When an O atom (bonded to 1 In, 1 Ga and 1 Zn; 3.75 Å from the defect) at interstitial H (charge +1; as a hydroxyl; nearest metals Ga at 2.3 Å, Zn at 2.6 Å, Zn at 2.9 Å, Zn at 3.6 Å and Zn at 3.6 Å) in amorphous InGaZnO4 of low density (5.53 g/cm³) is calculated with r2SCAN (remark: such values missed their lab check; a learned potential made the glass; includes a lasting rearrangement of the glass), the C_Q(¹⁷O) is 4.76 MHz and the quadrupolar asymmetry parameter η_Q is 0.65.